Computed values

At the HSE06 at r2SCAN's lattice level, a fluorine-on-oxygen substitution neighboring a hafnium monovacancy in hafnon (hafnium orthosilicate) (charge -1, C1 symmetry, local vibrational mode: the 3rd highest of 3 found about its light atoms, in a phonon gap) (remark: its lab check passed, but had no case like this; may lie within the host's longitudinal optical band) shows a wave number within the harmonic approximation of 732 1/cm.

According to r2SCAN-D4//ωB97X-D3(BJ), gaseous PdCp2 (name: bis(cyclopentadienyl)palladium) (remark: not checked against measurements; lacks the spin-orbit correction) has a vertical detachment energy of the rearranged anion of 1.87 eV.

At the HSE06 on r2SCAN geometries level, an In atom (bonded to 5 O; 2.65 Å from the defect) at an O vacancy holding one H (charge -1; as H on metal; the missing O was bonded to 3 In and 1 Zn; nearest metals Zn at 1.7 Å, In at 1.9 Å, In at 2.7 Å, Zn at 3.1 Å and In at 3.2 Å) in In-Ga-Zn oxide (amorphous, 5:1:6 metal atomic ratio) (remark: such values missed their lab check, which had only other elements; a learned potential made the glass; metals trap two of the electrons, and in HSE06 such forms are almost never as stable as charge +1) shows a ¹¹⁵In nuclear quadrupole coupling constant (C_Q) of -123 MHz.

According to DFT-HSE06, a carbon-on-oxygen substitution neighboring a zirconium-on-hafnium substitution in monoclinic hafnium dioxide (charge +3, spin 1/2, on the O site with 3 Hf at a mean 2.08 Å, about C1 symmetry, nucleus: Zr with 6 O at 2.01 to 2.22 Å and 1 C at 2.63 Å, part of the defect, 2.63 Å from the atom with the most spin) (remark: the isotropic part lacks core polarization) has a ⁹¹Zr anisotropic hyperfine coupling constant b (A∥ = a + 2b) of -0.80 MHz.

At the harmonic transition-state theory on optB88-vdW//rev-vdW-DF2 level, Pt(cyclo-C(CH2)CHCHCHCH)* → Pt* + cyclo-C(CH2)CHCHCHCH* on Pt(111) (remark: the same calculation in rev-vdW-DF2 missed its lab check on barriers) shows a log10 of the reverse rate constant in s⁻¹ at 300 °C, per site at unit coverages of 8.6.

According to rev-vdW-DF2, the band of the N-H stretch of weakly hydrogen-bonded NH bonded to Ru and Si (one mode per cell) at the reacting site after the step N-H* + Ru(EtCp)(dmpd) → N-Ru(EtCp)* + Hdmpd (dmpd = 2,4-dimethylpentadienyl) on β-Si3N4(0001) covered with NH2 (6.0 nm⁻²) and NH (6.0 nm⁻²) (1.5 nm² cell) (remark: not checked against measurements; the product may have lower forms) has a surface-normal component of the infrared intensity per cell of 3.3 km/mol.

According to r2SCAN+rVV10, the band of the rock of SiH3 bonded to O (mixed with the skeletal bend at SiH3 bonded to O; 2 modes per cell) at the reacting site before the step O-SiH3* + H2O → O-SiH2(OH)* + H2 (earlier: SiH3(NiPr2) binds at O-H and loses NiPr2 as HNiPr2) on a-InGaZnO4 (6.9 OH/nm²) (1.2 nm² cell) (remark: such values missed their lab check in r2SCAN+rVV10; one small patch, and a learned potential made the glass) has a minimum harmonic wavenumber among the band's modes of 720 1/cm, a harmonic frequency ω of the band's highest-frequency mode of 741 1/cm, a harmonic frequency (E ⊥ surface) of 735 1/cm and a band position (harmonic, electric vector parallel to the surface) of 728 1/cm.

At the RPBE//r2SCAN+rVV10 level, the etch step *Sn + *OH + HCl(g) + H2O(g) → *Sn-Cl + H2O(g) + H2O(g) (HCl turning OH into H2O, with H2O as the proton's relay) on hydroxylated rutile SnO2(110), with 4.7 terminal OH and 4.7 bridging OH per nm² (1.29 nm² cell) (remark: not checked against measurements; sensitive to the slab's thickness) shows a pre-reaction coadsorption energy of the two molecules (negative values indicate binding) of -0.33 eV, a net energy change from isolated reactants to isolated products of -0.29 eV, a final-state energy relative to the separated reactants (products still adsorbed) of -0.51 eV and an E_des (both gaseous products together) of 0.22 eV.